| crystal | space group | functional | magnetic moment [μB per atom] |
|---|---|---|---|
| Ag₄PbSI₄ | P3m1 | PBE0 | 0.00 |